r2SCAN+rVV10 predicts that ordered Mg0.2Hg0.8S (P3m1, no. 156) (remark: may be too low, without LO-TO splitting) has a frequency of the highest phonon mode of 377 cm-1.